Q: What does HSE06 hybrid DFT give for the point defect V$_{\mathrm{Pd}}$[0] in Pd$_2$Au (No. 139) (calculated in a cell of 27 atoms)?
A: The electronic DOS in a window of about ±0.4 eV centered on the Fermi energy is 0.747 states/eV per atom.